{"compound": "Y₂Rh₅ZnGa₂", "space_group": "P4/mbm, No. 127", "method": "r²SCAN", "resistivity × MFP, worst axis [×10⁻¹⁶ Ω m²]": 23.9}